compound & symmetry & functional & net magnetic moment μ [μ_B/atom] \\
\hline
Co3Rh & Pm-3m & PBEsol & 1.4 \\